Within HSE06+D3, SrSeS (Ima2) is found to have a total magnetic moment per atom of 0.00 Bohr magnetons per atom.